Calculated properties

crystal & symmetry & case & theory & remark & average electron effective mass [m_0] \\
\hline
BaBiNaS$_{3}$ & P2$_{1}$/m & - & DFT (PBEsol) & - & 0.29 \\
Mg$_{2}$O$_{6}$SbY & R3 & - & HSEsol & - & 0.42 \\
La$_{3}$LuO$_{9}$Sc$_{2}$ & P3m1 & - & MS0 & - & 1.75 \\
spinel Al$_{2}$CdO$_{4}$ & - & pressurized to 4 GPa & optB88-vdW & - & 0.32 \\
C$_{2}$MgN$_{2}$Se$_{2}$ & P2$_{1}$/c & - & rVV10 & - & 1.23 \\
PbMg5Se4Te2 & P3m1 & - & DFT (r2SCAN) & - & 0.93 \\
ordered Ba$_{0.75}$Sr$_{0.25}$NiO$_{2}$ & Imm2 & -1% strain applied along the [001] axis & DFT (PBEsol) & doubtful & 1.78 \\
Se$_{2}$Te & C2 & - & r2SCAN+D3(BJ) & - & 0.14 \\
GeF4 & C2/c & - & r2SCAN+D3(BJ) & - & 0.71 \\
LaNO$_{2}$Ti & I2$_{1}$2$_{1}$2$_{1}$ & +3% (001) biaxial strain, out-of-plane dimension fixed & DFT (PBEsol) & - & 1.08 \\
In$_{2}$O$_{7}$Si$_{2}$ & C2/m & +1.6% strain along the [001] axis, no transverse cell relaxation & DFT (PBEsol) & - & 0.35 \\
C$_{6}$H$_{6}$N$_{4}$O$_{2}$ & P$\bar{1}$ & biaxially strained by +2% in the (100) plane & r2SCAN+D3(BJ) & doubtful & 2.39 \\
HNbS$_{2}$ & R3m & - & rMS-RPBEl & - & 0.73 \\
GePt$_{3}$Si$_{2}$Ti$_{3}$ & Imm2 & - & DFT (r2SCAN) & doubtful & 0.55 \\
LaBiO3 & P-3m1 & on the lattice of YBiO3 & DFT (r2SCAN) & doubtful & 0.82 \\
Rb3TcO4 & I-42m & +2% uniaxial strain along [100] & DFT (r2SCAN) & - & 1.68 \\
CTe$_{2}$ & P4$_{2}$/mnm & - & GLLB-SC & - & 0.62 \\
Cu$_{2}$MgSSe$_{3}$Si & Cm & biaxially strained by -1.6% in the (001) plane & WC & - & 0.16 \\
r-BN & R3m & applied [1$\bar{1}$00]–[11$\bar{2}$0] shear of +4.5% & SCAN & - & 0.48 \\
CdLaPSe & R$\bar{3}$m & - & TASK & - & 0.26 \\
Na3AuS2 & R32 & on the lattice of Ag3AuS2 & DFT (PBEsol) & doubtful & 0.55 \\
La2Zr2O7 & P21 & - & DFT (PBEsol) & - & 2.14 \\
ordered Mg$_{0.5}$Zn$_{0.5}$PbS$_{2}$ & I$\bar{4}$ & pressurized to 1 GPa & DFT (PBEsol) & doubtful & 0.47 \\
CsNa$_{2}$SbSe$_{4}$ & I$\bar{4}$2m & -0.8% strain applied along the [100] axis & DFT (r2SCAN) & - & 0.81 \\